Computed values

Formula; Case; Theory; Remark; Stable charge state q at E_F = E_V (amorphous ZrO2) [e]; q(E_F = E_CBM), a-ZrO2 [e]
an O vacancy near the interface of amorphous ZrO2 on amorphous Al2O3; 3.2 Å into the amorphous ZrO2 from interface 1, at a site bonded to 3 Zr; DFT-r2SCAN; "one site in one model; shallow levels aren't counted; a lower structure may be missing"; 2; 0.00